diamond-cubic Ge, substitutional phosphorus complexed with substitutional arsenic, most stable configuration of each charge state | r²SCAN | relaxation volume in charge state 0 1.6 Å³ | dE_f/dε for biaxial strain in the (001) plane, tension positive, q = 0 -9 meV/% | rate of change of the formation energy with uniaxial-stress tensile strain along [110], q = 0, lowest value over orientations -37 meV/% | strain derivative of the defect formation energy for uniaxial stress along [110] (tensile strain positive), charge state 0, maximum over defect orientations 28 meV/%
Ru(0001), with a quarter layer of O in hcp hollows (2×2), surface Ru atom (bonded to 9 Ru, and to I of the adsorbate; 1.2 Å below the adsorbate-free surface's top heavy atom; one of 3 alike) beside reacted SiH2I2 (split into HISi (on O and Ru), H (on Ru) and I (on Ru)), coverage 0.99 per nm² | r²SCAN ΔSCF on r²SCAN+rVV10 geometries (remark: its lab check passed, but had no case like this; other products may be lower) | Ru 3d5/2 BE (vs. E_F, one-point calibration to experiment) 279.66 eV | Ru 3d5/2 relative binding energy (substrate line set to zero) -0.34 eV | Ru 3d5/2 initial-state shift vs. the substrate line -0.30 eV | Ru 3d5/2 core-level shift from the substrate line (final-state part only) -0.04 eV
C11b MoSi2(110) / C11b WSi2(110) junction, bottom-up, ≤ 0.2% lattice strain, aligned close-packed directions | GGA-PBEsol (remark: the same calculation in r2SCAN missed its lab check; an idealized interface) | adhesion work W_a of WSi2 on underlying MoSi2 4.97 J/m2
an O vacancy with added H near the interface of amorphous HfO2 on amorphous In3GaZn2O8, 1.2 Å into the amorphous In3GaZn2O8 from interface 1 | HSE (remark: one site in one model; the passivant doesn't stay bonded at the defect; a nearby site is lower; a lower state of another sort isn't counted; includes a wider rearrangement of the stack; its depth differs with its charge; this method missed its lab check) | thermodynamic charge-state transition energy (+3/+2) measured from the valence band top of amorphous In3GaZn2O8 1.09 eV
interstitial O in amorphous In-Ga-Zn oxide (In:Ga:Zn = 1:1:2), at a site where it rests at charge 0 as a peroxide ion, with O bonded to Zn at 1.96 Å, In at 2.16 Å, and O bonded to Zn at 2.00 Å, Zn at 2.25 Å, Fermi level at the conduction band minimum, against ½O2 | r²SCAN (remark: a learned potential made the glass; not checked against measurements, and a related check on crystals missed; a single hole may be bound too weakly; one site in one model) | energy required to form the defect in charge state -1 0.28 eV
Si(100)-p(2×2) (clean, buckled dimers), N atom (bonded to 2 C and Hf) of intact adsorbed HfCp(NMe2)3, coverage 0.85 × 10¹⁴ cm⁻² | HSE06 ΔSCF on r²SCAN+rVV10 geometries (remark: not checked against measurements; partly dissociated, with a bond stretched by over 18%) | N 1s core-level shift relative to N bonded to 2 C and one Hf in gas-phase CpHf(NMe2)3 0.32 eV
an adatom of Cl on free-standing monolayer PdSe2 (pentagonal) | r²SCAN+rVV10 (remark: not checked against measurements) | uncharged-defect formation energy (μ from Cl2 gas) -0.28 eV
the gas-phase oxidative addition Pt(acac)2 + SiH4 → PtH(SiH3)(acac)2, acac: acetylacetonate | PW6B95-D3(BJ)//ωB97X-D3(BJ) (remark: the same calculation in ωB97M-V missed its lab check on activation energies) | activation enthalpy at 298 K relative to the separated reactants on the singlet surface 110.8 kJ mol⁻¹
Y-doped wurtzite GaN with Y on 50% of cation sites, 0 GPa, one Ga24Y24N48 quasirandom supercell, spatially uniform +P to −P switching through P6_3/mmc | GGA-PBEsol (remark: not checked against measurements) | polarization reversal barrier 123.9 meV per formula unit | E_reversed − E_initial (dopants fixed in place) 8.3 meV per formula unit
gaseous HMe-amd, name: N,N'-dimethylacetamidine | ωB97M-V//ωB97X-D3(BJ) | vertical ionization energy 8.24 eV | adiabatic ionisation potential (AIP) 7.84 eV
NH2 adsorbed on bare amorphous InGaZnO4, coverage 0.86 per nm², intact | r²SCAN+rVV10 (remark: the gap nearly closes, so it's sensitive to the cell and method; one small patch, and a learned potential made the glass) | net QTAIM charge of the adsorbate -0.47 e | vacuum-level change caused by the adsorbate -0.44 eV | adsorbate magnetic moment, Hirshfeld spin analysis, magnitude 0.02 μB
gaseous Ni(CO)3(py), name: tricarbonyl(pyridine)nickel | ωB97M-V without VV10//ωB97X-D3(BJ) (remark: not checked against measurements) | mean electronic polarisability at zero frequency 20.6 Å³